Relaxed structures from a DFT study of an adatom of Ni on free-standing monolayer 2H-WTe2

They can include metastable forms and reference structures, such as a clean host or a free molecule. Learned potentials proposed many of the starting structures, and made any amorphous part.

A slab (NiTe72W36, charge -1, net moment 1 μB), relaxed in r2SCAN+rVV10:
109
Lattice="21.2283 0 0 -10.6142 18.3843 0 0 0 20" pbc="T T F"
Te 7.07 2.046 7.747
Te 10.616 2.044 7.73
Te 14.161 2.047 7.748
Te 5.307 5.1 7.747
Te 8.846 5.107 7.734
Te 12.386 5.107 7.733
Te 15.924 5.1 7.747
Te -3.536 8.171 7.733
Te 0.002 8.164 7.74
Te 3.54 8.171 7.734
Te 7.078 8.171 7.73
Te 10.616 8.172 7.733
Te 14.154 8.171 7.731
Te -5.306 11.236 7.733
Te -1.768 11.235 7.735
Te 1.772 11.236 7.734
Te 5.31 11.236 7.733
Te 8.853 11.24 7.748
Te 12.379 11.24 7.747
Te -3.543 14.304 7.739
Te 0.002 14.301 7.734
Te 3.547 14.304 7.74
Te -1.768 17.364 7.734
Te 1.771 17.365 7.733
Te 0.001 2.021 7.84
Te 3.535 2.041 7.757
Te 17.696 2.042 7.756
Te -1.766 5.098 7.761
Te 1.77 5.098 7.76
Te -7.083 14.305 7.76
Te 7.086 14.305 7.759
Te 10.616 14.304 7.755
Te -8.863 17.374 7.839
Te -5.314 17.368 7.759
Te 5.317 17.368 7.759
Te 8.865 17.375 7.84
W 7.089 0.001 9.538
W 10.616 0.004 9.528
W 14.142 0 9.538
W 8.852 3.065 9.531
W 12.378 3.066 9.531
W -3.542 6.141 9.538
W 3.545 6.14 9.538
W 7.08 6.134 9.531
W 10.616 6.129 9.528
W 14.151 6.133 9.531
W -5.307 9.192 9.528
W -1.766 9.192 9.53
W 1.77 9.193 9.53
W 5.312 9.192 9.528
W 8.845 9.187 9.531
W 12.387 9.188 9.531
W -7.068 12.246 9.537
W 7.071 12.247 9.537
W -3.537 12.259 9.53
W 0.002 12.258 9.527
W 3.541 12.258 9.53
W -1.769 15.32 9.53
W 1.771 15.322 9.53
W 3.57 0.034 9.578
W 17.659 0.036 9.578
W 1.815 3.076 9.578
W 5.3 3.06 9.553
W 15.933 3.06 9.553
W 19.416 3.074 9.579
W 0.002 6.134 9.551
W 10.617 12.268 9.553
W -5.301 15.319 9.55
W 5.306 15.32 9.55
W 8.861 15.276 9.578
W 12.37 15.278 9.578
W 0.002 0 9.652
Te 7.089 2.046 11.332
Te 10.616 2.043 11.328
Te 14.142 2.046 11.331
Te -1.786 5.144 11.348
Te 1.789 5.144 11.349
Te 5.316 5.117 11.332
Te 8.849 5.109 11.324
Te 12.382 5.109 11.325
Te 15.915 5.117 11.332
Te -3.54 8.183 11.329
Te 0.002 8.185 11.334
Te 3.544 8.183 11.328
Te 7.077 8.172 11.328
Te 10.616 8.169 11.325
Te 14.155 8.172 11.327
Te -5.298 11.227 11.329
Te -1.766 11.237 11.323
Te 1.77 11.237 11.324
Te 5.302 11.227 11.329
Te 8.843 11.224 11.331
Te 12.389 11.224 11.332
Te -7.053 14.266 11.348
Te -3.526 14.294 11.334
Te 0.002 14.298 11.324
Te 3.529 14.294 11.333
Te 7.056 14.266 11.349
Te -5.266 17.362 11.348
Te -1.756 17.362 11.328
Te 1.759 17.362 11.329
Te 5.268 17.362 11.349
Te 3.559 2.055 11.387
Te 17.672 2.055 11.388
Te 0.001 2.199 11.419
Te 10.616 14.276 11.388
Te -8.71 17.286 11.419
Te 8.712 17.286 11.417
Ni 0.001 0.001 12.27

A slab (NiTe72W36, charge -1, net moment 3 μB), relaxed in r2SCAN+rVV10:
109
Lattice="21.2283 0 0 -10.6142 18.3843 0 0 0 20" pbc="T T F"
Te -7.006 14.267 7.692
Te 7.009 14.268 7.691
Te 3.517 2.046 7.831
Te 7.06 2.044 7.823
Te 10.616 2.048 7.799
Te 14.171 2.044 7.822
Te 17.716 2.046 7.832
Te 0.002 2.1 7.791
Te -1.773 5.104 7.842
Te 1.776 5.105 7.842
Te 5.308 5.104 7.807
Te 8.847 5.11 7.796
Te 12.385 5.11 7.796
Te 15.924 5.103 7.807
Te -3.529 8.177 7.783
Te 0.001 8.171 7.8
Te 3.532 8.177 7.783
Te 7.077 8.171 7.791
Te 10.616 8.185 7.802
Te 14.154 8.17 7.791
Te -5.303 11.229 7.808
Te -1.763 11.235 7.788
Te 1.765 11.235 7.788
Te 5.306 11.23 7.808
Te 8.839 11.256 7.807
Te 12.392 11.255 7.807
Te -3.532 14.31 7.822
Te 0.001 14.297 7.784
Te 3.535 14.311 7.821
Te -5.317 17.358 7.826
Te -1.765 17.369 7.791
Te 1.768 17.369 7.791
Te 5.32 17.359 7.825
Te 10.616 14.352 7.904
Te -8.893 17.353 7.981
Te 8.897 17.354 7.98
W 3.593 0.041 9.647
W 10.616 0.003 9.595
W 17.639 0.04 9.646
W 5.286 3.074 9.622
W 8.85 3.072 9.598
W 12.382 3.071 9.598
W 15.945 3.074 9.621
W 7.082 6.132 9.596
W 10.616 6.133 9.593
W 14.15 6.131 9.596
W -3.559 6.163 9.601
W 0.002 6.152 9.616
W 3.562 6.164 9.601
W -5.296 9.173 9.59
W -1.768 9.199 9.593
W 1.771 9.199 9.593
W 5.298 9.173 9.59
W 8.832 9.2 9.593
W 12.399 9.2 9.593
W -3.519 12.246 9.592
W 3.522 12.246 9.592
W 10.615 12.235 9.61
W -7.055 12.308 9.599
W 0.001 12.258 9.59
W 7.058 12.309 9.599
W -8.606 15.147 9.633
W 8.609 15.148 9.632
W -5.348 15.288 9.614
W -1.738 15.333 9.594
W 1.741 15.332 9.594
W 5.351 15.288 9.613
W -3.52 18.368 9.605
W 3.523 18.368 9.605
W 0.003 0.247 9.717
W -1.753 3.059 9.65
W 1.757 3.059 9.651
Te 10.615 14.334 11.345
Te 7.08 2.043 11.393
Te 10.616 2.046 11.394
Te 14.152 2.042 11.392
Te 5.317 5.124 11.404
Te 8.85 5.114 11.394
Te 12.382 5.114 11.394
Te 15.915 5.123 11.404
Te -1.795 5.155 11.4
Te 1.799 5.156 11.4
Te -3.534 8.191 11.405
Te 0.001 8.194 11.401
Te 3.537 8.191 11.405
Te 7.075 8.175 11.393
Te 10.616 8.184 11.383
Te 14.156 8.174 11.393
Te -5.296 11.221 11.377
Te -1.761 11.237 11.395
Te 1.763 11.238 11.394
Te 5.299 11.222 11.376
Te 8.831 11.242 11.393
Te 12.4 11.242 11.393
Te -3.516 14.299 11.377
Te 0.002 14.292 11.401
Te 3.519 14.299 11.377
Te -8.747 17.266 11.405
Te -5.27 17.348 11.416
Te 5.273 17.348 11.416
Te 8.752 17.267 11.405
Te -1.753 17.363 11.403
Te 1.756 17.363 11.403
Te 3.542 2.058 11.453
Te 17.69 2.058 11.452
Te -6.978 14.227 11.537
Te 6.981 14.228 11.536
Te 0.002 2.288 11.618
Ni 0.002 0.033 12.309

A slab (NiTe72W36, charge -1, net moment 1 μB), relaxed in r2SCAN+rVV10:
109
Lattice="21.2283 0 0 -10.6142 18.3843 0 0 0 20" pbc="T T F"
Te 7.063 2.041 7.747
Te 10.609 2.039 7.728
Te 14.154 2.041 7.747
Te 5.3 5.094 7.746
Te 8.839 5.102 7.734
Te 12.378 5.102 7.732
Te 15.917 5.094 7.745
Te -3.543 8.165 7.731
Te -0.005 8.158 7.737
Te 3.533 8.165 7.733
Te 7.071 8.166 7.729
Te 10.608 8.167 7.731
Te 14.146 8.166 7.729
Te -5.313 11.231 7.73
Te -1.775 11.23 7.733
Te 1.765 11.23 7.732
Te 5.303 11.231 7.731
Te 8.846 11.235 7.747
Te 12.371 11.235 7.745
Te -3.55 14.298 7.738
Te -0.005 14.296 7.731
Te 3.54 14.299 7.739
Te -1.775 17.359 7.733
Te 1.765 17.359 7.731
Te -0.005 2.015 7.84
Te 3.528 2.036 7.758
Te 17.689 2.036 7.755
Te -1.773 5.092 7.76
Te 1.763 5.092 7.759
Te -7.09 14.3 7.76
Te 7.08 14.301 7.758
Te 10.609 14.299 7.755
Te -8.87 17.37 7.841
Te -5.322 17.363 7.759
Te 5.312 17.363 7.758
Te 8.86 17.37 7.84
W 10.61 -0.001 9.526
W 8.846 3.059 9.53
W 12.371 3.06 9.529
W -0.005 6.129 9.55
W 3.538 6.133 9.537
W 7.073 6.129 9.53
W 10.61 6.124 9.526
W 14.144 6.127 9.529
W 17.678 6.135 9.536
W -1.773 9.186 9.528
W 1.762 9.187 9.529
W 5.305 9.187 9.526
W 8.837 9.181 9.529
W 12.379 9.183 9.529
W 15.914 9.187 9.526
W 7.063 12.243 9.536
W 14.154 12.24 9.536
W -3.545 12.253 9.528
W -0.004 12.252 9.525
W 3.533 12.252 9.528
W -5.308 15.314 9.549
W -1.775 15.314 9.529
W 1.764 15.316 9.528
W 5.299 15.314 9.549
W -3.532 18.379 9.537
W 3.521 18.378 9.536
W 3.564 0.029 9.579
W 17.654 0.03 9.578
W 1.807 3.07 9.579
W 5.293 3.055 9.554
W 15.926 3.055 9.552
W 19.409 3.069 9.578
W 10.61 12.263 9.552
W 8.854 15.272 9.578
W 12.363 15.272 9.578
W 10.609 18.38 9.655
Te 7.083 2.04 11.332
Te 10.609 2.037 11.327
Te 14.135 2.04 11.329
Te -1.793 5.139 11.347
Te 1.782 5.139 11.349
Te 5.31 5.112 11.332
Te 8.843 5.104 11.323
Te 12.375 5.104 11.323
Te 15.908 5.112 11.331
Te -3.547 8.177 11.327
Te -0.006 8.179 11.333
Te 3.536 8.178 11.326
Te 7.07 8.167 11.327
Te 10.609 8.163 11.324
Te 14.148 8.167 11.325
Te -5.305 11.221 11.327
Te -1.773 11.231 11.32
Te 1.762 11.232 11.322
Te 5.294 11.222 11.328
Te 8.836 11.219 11.329
Te 12.382 11.219 11.331
Te -7.059 14.26 11.347
Te -3.533 14.288 11.332
Te -0.005 14.292 11.323
Te 3.522 14.288 11.331
Te 7.049 14.261 11.348
Te -5.272 17.356 11.349
Te -1.763 17.356 11.326
Te 1.753 17.356 11.328
Te 5.262 17.356 11.348
Te 3.553 2.05 11.388
Te 17.664 2.05 11.387
Te -0.007 2.195 11.422
Te 10.609 14.271 11.388
Te -8.715 17.28 11.42
Te 8.707 17.282 11.419
Ni 10.611 18.381 12.272

A slab (NiTe72W36), relaxed in r2SCAN+rVV10:
109
Lattice="21.2283 0 0 -10.6142 18.3843 0 0 0 20" pbc="T T F"
Te 10.614 2.043 8.149
Te 0 2.097 8.114
Te 5.309 5.107 8.148
Te 8.845 5.105 8.149
Te 12.382 5.106 8.149
Te 15.918 5.107 8.149
Te -3.535 8.173 8.148
Te -0.001 8.173 8.148
Te 3.533 8.172 8.148
Te 7.075 8.167 8.148
Te 14.151 8.168 8.149
Te -1.767 11.233 8.149
Te 1.765 11.233 8.149
Te -7.028 14.271 8.115
Te -0.001 14.294 8.148
Te 7.028 14.271 8.114
Te -1.767 17.364 8.15
Te 1.767 17.364 8.149
Te 3.525 2.039 8.184
Te 7.068 2.037 8.165
Te 14.16 2.038 8.166
Te 17.703 2.039 8.184
Te -1.775 5.11 8.176
Te 1.773 5.11 8.174
Te 10.613 8.179 8.164
Te -5.306 11.228 8.175
Te 5.305 11.228 8.174
Te 8.84 11.247 8.183
Te 12.387 11.247 8.182
Te -3.532 14.301 8.175
Te 3.531 14.301 8.175
Te -5.315 17.352 8.183
Te 5.316 17.353 8.184
Te 10.615 14.315 8.318
Te -8.859 17.354 8.318
Te 8.86 17.354 8.318
W 7.076 6.127 9.95
W 3.59 0.027 10.004
W 10.614 0.002 9.95
W 17.64 0.028 10.004
W -1.738 3.069 9.983
W 1.736 3.07 9.982
W 5.302 3.081 9.962
W 8.848 3.065 9.95
W 12.38 3.065 9.951
W 15.927 3.081 9.962
W 0 6.148 9.959
W 3.554 6.14 9.955
W 10.614 6.124 9.95
W 14.15 6.126 9.95
W 17.672 6.141 9.955
W -1.766 9.193 9.951
W 1.765 9.194 9.951
W 5.303 9.171 9.954
W 8.826 9.186 9.961
W 12.4 9.187 9.961
W 15.924 9.171 9.955
W -3.521 12.246 9.959
W 3.52 12.245 9.959
W 10.615 12.197 10.002
W -7.056 12.28 9.983
W 0 12.252 9.952
W 7.053 12.281 9.982
W -5.317 15.29 9.983
W -1.75 15.328 9.955
W 1.748 15.328 9.955
W 5.318 15.289 9.983
W -3.526 18.371 9.962
W 3.525 18.37 9.962
W 0.001 0.243 10.052
W -8.637 15.199 10.052
W 8.635 15.197 10.052
Ni 10.614 16.341 10.703
Te 7.081 2.045 11.75
Te 14.147 2.045 11.749
Te 8.846 5.105 11.749
Te 12.38 5.105 11.75
Te 10.613 8.165 11.749
Te 10.614 2.044 11.75
Te 3.547 2.083 11.778
Te 17.682 2.083 11.779
Te -1.78 5.139 11.753
Te 1.779 5.139 11.755
Te 5.315 5.118 11.76
Te 15.912 5.119 11.76
Te -3.532 8.174 11.758
Te -0.001 8.182 11.758
Te 3.531 8.174 11.757
Te 7.069 8.157 11.759
Te 14.157 8.157 11.76
Te -5.285 11.209 11.754
Te -1.759 11.228 11.758
Te 1.758 11.229 11.758
Te 5.283 11.208 11.754
Te 8.813 11.206 11.777
Te 12.414 11.206 11.779
Te -3.505 14.291 11.755
Te -0.001 14.291 11.758
Te 3.504 14.291 11.754
Te -5.267 17.349 11.78
Te 5.267 17.349 11.779
Te -1.754 17.364 11.76
Te 1.754 17.364 11.76
Te 0 2.177 11.886
Te -6.96 14.231 11.885
Te 6.959 14.23 11.886
Te 10.613 14.17 11.88
Te -8.737 17.428 11.88
Te 8.737 17.425 11.881

A slab (NiTe72W36), relaxed in HSE06:
109
Lattice="21.1208 0 0 -10.5604 18.2912 0 0 0 20" pbc="T T F"
Te 10.562 2.033 8.142
Te 0.001 2.089 8.117
Te 5.283 5.081 8.144
Te 8.802 5.079 8.143
Te 12.32 5.08 8.142
Te 15.839 5.084 8.144
Te -3.515 8.132 8.142
Te 0.001 8.132 8.144
Te 3.517 8.131 8.143
Te 7.039 8.125 8.142
Te 14.082 8.126 8.144
Te -1.755 11.176 8.145
Te 1.759 11.176 8.143
Te -6.988 14.197 8.117
Te 0.002 14.222 8.142
Te 6.995 14.198 8.115
Te -1.755 17.276 8.145
Te 1.759 17.277 8.143
Te 3.507 2.029 8.183
Te 7.032 2.025 8.163
Te 14.092 2.027 8.164
Te 17.616 2.031 8.181
Te -1.765 5.085 8.174
Te 1.766 5.084 8.172
Te 10.561 8.139 8.162
Te -5.277 11.171 8.173
Te 5.28 11.171 8.172
Te 8.796 11.189 8.18
Te 12.328 11.189 8.18
Te -3.511 14.229 8.173
Te 3.516 14.23 8.173
Te -5.286 17.263 8.181
Te 5.292 17.264 8.181
Te 10.564 14.244 8.332
Te -8.814 17.264 8.334
Te 8.821 17.265 8.335
W 10.564 0.003 9.941
W 8.806 3.049 9.941
W 12.316 3.051 9.941
W 3.539 6.11 9.947
W 7.042 6.095 9.941
W 10.562 6.092 9.941
W 14.078 6.095 9.941
W 17.582 6.113 9.948
W -1.755 9.146 9.943
W 1.757 9.148 9.943
W 5.278 9.122 9.946
W 15.846 9.122 9.947
W 0.003 12.191 9.943
W -1.735 15.25 9.948
W 1.738 15.252 9.947
W 3.582 0.032 10.002
W 17.545 0.034 10
W -1.729 3.056 9.981
W 1.731 3.058 9.981
W 5.275 3.068 9.956
W 15.85 3.07 9.955
W 0.002 6.119 9.953
W 8.778 9.139 9.954
W 12.342 9.14 9.955
W 10.563 12.124 9.999
W -7.016 12.214 9.98
W -3.499 12.183 9.953
W 3.502 12.182 9.952
W 7.018 12.216 9.979
W -5.284 15.213 9.981
W 5.292 15.213 9.979
W -3.504 18.274 9.956
W 3.508 18.274 9.955
W 0.003 0.252 10.057
W -8.58 15.115 10.056
W 8.585 15.114 10.055
Ni 10.564 16.257 10.711
Te 7.047 2.035 11.737
Te 10.562 2.035 11.738
Te 14.077 2.036 11.735
Te -1.772 5.119 11.744
Te 1.773 5.118 11.746
Te 5.291 5.094 11.75
Te 8.803 5.079 11.737
Te 12.318 5.079 11.738
Te -3.512 8.134 11.748
Te 0.001 8.142 11.747
Te 3.514 8.133 11.746
Te 7.033 8.113 11.75
Te 10.56 8.122 11.735
Te 14.088 8.113 11.749
Te -5.252 11.148 11.745
Te 5.255 11.149 11.744
Te -1.746 11.171 11.747
Te 1.751 11.171 11.747
Te -3.479 14.218 11.746
Te 0.003 14.218 11.748
Te 3.484 14.219 11.743
Te -1.739 17.276 11.75
Te 1.745 17.276 11.75
Te 3.533 2.077 11.773
Te 17.59 2.078 11.774
Te 15.831 5.096 11.75
Te 8.768 11.144 11.771
Te 12.355 11.144 11.772
Te -5.232 17.261 11.775
Te 5.238 17.262 11.772
Te 0.001 2.179 11.885
Te 10.559 14.088 11.867
Te -6.912 14.152 11.884
Te 6.916 14.152 11.884
Te -8.681 17.344 11.869
Te 8.686 17.341 11.867

A slab (NiTe72W36, charge -1, net moment 1 μB), relaxed in HSE06:
109
Lattice="21.1208 0 0 -10.5604 18.2912 0 0 0 20" pbc="T T F"
Te 3.519 2.033 7.729
Te 7.036 2.037 7.719
Te 10.563 2.035 7.706
Te 14.09 2.038 7.72
Te 17.606 2.034 7.73
Te -1.758 5.074 7.732
Te 1.762 5.073 7.732
Te 5.282 5.076 7.723
Te 8.803 5.083 7.707
Te 12.323 5.084 7.706
Te 15.843 5.078 7.722
Te -3.518 8.132 7.706
Te 0.004 8.123 7.716
Te 3.524 8.13 7.707
Te 7.044 8.132 7.705
Te 10.563 8.134 7.71
Te 14.082 8.133 7.704
Te -5.278 11.182 7.709
Te -1.757 11.18 7.707
Te 1.766 11.179 7.708
Te 5.285 11.181 7.711
Te 8.809 11.186 7.723
Te 12.317 11.187 7.722
Te -7.045 14.235 7.732
Te -3.524 14.233 7.713
Te 0.005 14.23 7.709
Te 3.533 14.233 7.715
Te 7.053 14.235 7.735
Te 10.563 14.233 7.733
Te -5.286 17.282 7.733
Te -1.757 17.277 7.706
Te 1.765 17.278 7.706
Te 5.293 17.282 7.736
Te 0.002 2.009 7.818
Te -8.821 17.29 7.817
Te 8.826 17.291 7.817
W 3.553 0.035 9.549
W 7.056 0.002 9.508
W 10.564 0.002 9.498
W 14.071 0.003 9.509
W 5.275 3.044 9.523
W 15.851 3.046 9.523
W 1.806 3.061 9.549
W 8.807 3.052 9.501
W 12.319 3.053 9.502
W 19.319 3.064 9.548
W -3.521 6.112 9.509
W 0.002 6.1 9.521
W 3.525 6.109 9.509
W 7.048 6.104 9.503
W 10.563 6.098 9.5
W 14.077 6.106 9.502
W -5.279 9.146 9.499
W -1.758 9.148 9.501
W 1.765 9.147 9.502
W 5.285 9.145 9.501
W 8.8 9.144 9.504
W 12.327 9.145 9.503
W -7.031 12.19 9.51
W -3.515 12.199 9.501
W 0.005 12.194 9.498
W 3.523 12.198 9.503
W 7.038 12.189 9.512
W 10.563 12.206 9.526
W -5.274 15.243 9.521
W -1.758 15.245 9.5
W 1.767 15.246 9.502
W 5.282 15.243 9.523
W 12.313 15.203 9.55
W 0.002 0.002 9.636
W 17.575 0.037 9.55
W 8.816 15.205 9.552
Te 7.055 2.036 11.3
Te 10.563 2.034 11.293
Te 14.071 2.038 11.301
Te -1.776 5.118 11.318
Te 1.779 5.116 11.318
Te 5.29 5.091 11.299
Te 8.806 5.084 11.294
Te 12.32 5.085 11.295
Te 15.835 5.094 11.298
Te -3.521 8.144 11.298
Te 0.003 8.142 11.299
Te 3.526 8.141 11.299
Te 7.043 8.131 11.298
Te 10.564 8.129 11.293
Te 14.084 8.134 11.297
Te -5.269 11.173 11.296
Te -1.754 11.182 11.292
Te 1.762 11.18 11.293
Te 5.276 11.172 11.298
Te 8.8 11.17 11.303
Te 12.328 11.17 11.302
Te -7.015 14.198 11.319
Te -3.506 14.224 11.301
Te 0.004 14.227 11.29
Te 3.514 14.224 11.303
Te 7.024 14.198 11.321
Te -5.238 17.276 11.316
Te -1.745 17.275 11.297
Te 1.753 17.275 11.298
Te 5.246 17.277 11.317
Te 3.543 2.046 11.355
Te 17.582 2.049 11.355
Te 0.001 2.183 11.381
Te 10.564 14.206 11.355
Te -8.669 17.204 11.382
Te 8.676 17.206 11.385
Ni 0.006 0.003 12.296

A slab (NiTe72W36, charge -2), relaxed in HSE06:
109
Lattice="21.1208 0 0 -10.5604 18.2912 0 0 0 20" pbc="T T F"
Te 0.076 2.023 7.631
Te 7.023 2.019 7.84
Te 10.559 2.027 7.789
Te 14.084 2.024 7.786
Te 5.282 5.065 7.776
Te 8.793 5.071 7.801
Te 12.313 5.069 7.825
Te 15.808 5.084 7.769
Te -3.518 8.134 7.772
Te -0.009 8.098 7.77
Te 3.506 8.117 7.807
Te 7.035 8.117 7.808
Te 10.559 8.124 7.772
Te 14.084 8.136 7.807
Te -5.275 11.178 7.771
Te -1.756 11.164 7.811
Te 1.76 11.171 7.803
Te 5.28 11.177 7.777
Te 8.8 11.177 7.816
Te 12.326 11.183 7.825
Te -7.036 14.228 7.798
Te -3.529 14.235 7.83
Te 0.004 14.226 7.777
Te 3.537 14.237 7.814
Te 7.047 14.24 7.818
Te 10.561 14.211 7.793
Te -5.302 17.276 7.798
Te -1.761 17.271 7.8
Te 1.776 17.279 7.825
Te 5.333 17.306 7.822
Te 3.493 2.035 7.873
Te 17.64 2.1 7.932
Te 1.756 5.035 7.863
Te -1.789 4.981 7.951
Te -8.891 17.305 8.029
Te 8.883 17.301 7.952
W 10.547 0.012 9.595
W 14.108 0.015 9.608
W 8.819 3.042 9.598
W 12.319 3.002 9.598
W 5.277 3.091 9.626
W 15.722 3.128 9.624
W 0.025 6.141 9.618
W 3.577 6.085 9.599
W 7.02 6.07 9.594
W 10.536 6.117 9.59
W 14.096 6.097 9.593
W 17.463 6.161 9.596
W -1.744 9.108 9.589
W 1.719 9.129 9.589
W 8.817 9.123 9.588
W 12.298 9.126 9.589
W -5.253 9.175 9.586
W 5.27 9.162 9.585
W -6.99 12.195 9.596
W -3.538 12.172 9.589
W 0.006 12.214 9.587
W 3.537 12.181 9.589
W 7.012 12.186 9.595
W 10.556 12.212 9.609
W 8.836 15.131 9.64
W 12.315 15.085 9.641
W -1.727 15.241 9.594
W 1.746 15.222 9.594
W -5.305 15.268 9.616
W 5.289 15.264 9.615
W -3.53 18.244 9.607
W 3.603 0.018 9.654
W 17.598 0.013 9.657
W -0.074 0.326 9.746
W -1.461 2.803 9.673
W 1.656 2.964 9.666
Te -1.817 5.045 11.301
Te 3.522 2.047 11.43
Te 7.046 2.019 11.38
Te 10.559 2.026 11.405
Te 14.061 2.024 11.434
Te 17.609 2.11 11.378
Te 1.784 5.103 11.388
Te 5.291 5.092 11.434
Te 8.796 5.078 11.386
Te 12.31 5.076 11.362
Te 15.8 5.111 11.438
Te -3.522 8.147 11.407
Te -0.009 8.128 11.427
Te 3.511 8.134 11.373
Te 7.034 8.123 11.368
Te 10.558 8.124 11.404
Te 14.085 8.141 11.369
Te -5.268 11.168 11.406
Te -1.754 11.165 11.364
Te 1.759 11.173 11.373
Te 5.274 11.168 11.399
Te 8.791 11.161 11.377
Te 12.335 11.167 11.369
Te -7.006 14.182 11.435
Te -3.512 14.22 11.368
Te 0.004 14.219 11.406
Te 3.519 14.221 11.383
Te 7.02 14.196 11.414
Te -8.718 17.187 11.401
Te -1.748 17.264 11.396
Te 1.763 17.272 11.372
Te 5.279 17.289 11.429
Te 10.56 14.176 11.469
Te 8.714 17.18 11.478
Te -5.248 17.261 11.453
Te 0.067 2.302 11.838
Ni 0.022 0.022 12.369

A slab (NiTe72W36), relaxed in rev-vdW-DF2:
109
Lattice="21.2486 0 0 -10.6243 18.4018 0 0 0 20" pbc="T T F"
Te 3.536 2.04 7.729
Te 7.076 2.047 7.711
Te 10.623 2.046 7.698
Te 14.171 2.048 7.713
Te 17.71 2.041 7.728
Te -1.773 5.102 7.723
Te 1.769 5.1 7.723
Te 5.31 5.103 7.712
Te 8.853 5.112 7.697
Te 12.393 5.113 7.696
Te 15.935 5.105 7.711
Te -3.543 8.178 7.695
Te 0 8.168 7.708
Te 3.541 8.176 7.697
Te 7.083 8.178 7.698
Te 10.623 8.18 7.696
Te 14.163 8.18 7.699
Te -5.312 11.246 7.695
Te -1.77 11.243 7.697
Te 1.771 11.244 7.696
Te 5.312 11.245 7.695
Te 8.859 11.252 7.712
Te 12.389 11.252 7.712
Te -7.089 14.318 7.724
Te -3.547 14.315 7.708
Te 0.001 14.312 7.697
Te 3.548 14.317 7.709
Te 7.091 14.317 7.724
Te 10.625 14.319 7.728
Te -5.318 17.384 7.724
Te -1.77 17.379 7.696
Te 1.771 17.38 7.696
Te 5.32 17.384 7.723
Te -0.002 2.018 7.809
Te -8.875 17.393 7.809
Te 8.876 17.392 7.81
W 7.099 -0.002 9.522
W 10.625 -0.001 9.512
W 5.307 3.062 9.539
W 8.856 3.071 9.515
W 12.39 3.072 9.515
W 15.941 3.065 9.538
W -3.55 6.147 9.522
W -0.001 6.131 9.535
W 3.545 6.145 9.522
W 7.087 6.135 9.515
W 10.623 6.136 9.512
W 14.159 6.135 9.515
W -5.311 9.203 9.511
W -1.775 9.2 9.514
W 1.773 9.202 9.514
W 5.31 9.202 9.512
W 8.855 9.197 9.515
W 12.391 9.199 9.515
W -7.073 12.257 9.522
W -3.541 12.263 9.514
W 0.001 12.267 9.511
W 3.541 12.263 9.514
W 7.072 12.257 9.522
W 10.625 12.276 9.539
W -5.31 15.335 9.536
W -1.766 15.336 9.514
W 1.767 15.338 9.514
W 5.313 15.336 9.536
W 3.528 18.4 9.522
W 3.575 0.024 9.566
W 17.674 0.025 9.566
W 1.808 3.081 9.565
W 19.437 3.081 9.565
W 8.86 15.293 9.565
W 12.39 15.295 9.565
W 0.001 -0.001 9.651
Te 7.096 2.046 11.338
Te 10.623 2.044 11.329
Te 14.151 2.047 11.337
Te 5.32 5.121 11.337
Te 8.856 5.114 11.331
Te 12.39 5.115 11.331
Te 15.926 5.123 11.337
Te -3.546 8.19 11.335
Te 0 8.189 11.333
Te 3.545 8.189 11.334
Te 7.082 8.179 11.329
Te 10.623 8.176 11.331
Te 14.165 8.181 11.328
Te -5.303 11.236 11.335
Te -1.768 11.245 11.328
Te 1.768 11.245 11.329
Te 5.303 11.236 11.335
Te 8.848 11.235 11.336
Te 12.4 11.235 11.337
Te -3.528 14.304 11.334
Te 0.001 14.309 11.329
Te 3.53 14.306 11.333
Te -1.757 17.376 11.335
Te 1.759 17.377 11.335
Te 3.561 2.055 11.388
Te 17.686 2.056 11.388
Te -0.002 2.209 11.428
Te 1.789 5.149 11.356
Te -1.794 5.15 11.355
Te -7.057 14.276 11.355
Te 7.059 14.275 11.356
Te 10.625 14.291 11.388
Te -8.71 17.297 11.43
Te 8.711 17.296 11.428
Te -5.266 17.377 11.356
Te 5.268 17.377 11.357
Ni 0 0.001 12.305
